Calculated properties

compound; space group; system; theory; result
monoclinic Ca2Ti2SnSiO10; C2; ε_biax = +0.75% in the (010) plane; hybrid DFT (HSE06); lowest optical phonon frequency at Γ (imaginary shown as negative) -199.3 cm-1
monoclinic MgV2Se4; C2/m; -; SevenNet-l3i5 (machine-learned potential); "arithmetic mean of the Voigt and Reuss shear moduli 31.06 GPa; Hill Young's modulus EH 78.08 GPa; ν (Hill average) 0.257; polycrystalline longitudinal sound velocity 4.193 km s⁻¹; S-wave velocity of the polycrystalline material 2.398 km s⁻¹; ΘD (elastic) 295.2 K"